Computed values

Pb4CdS3Se2 (space group R3m) / r²SCAN / harmonic mean of the directional hole effective masses: 0.246 m_0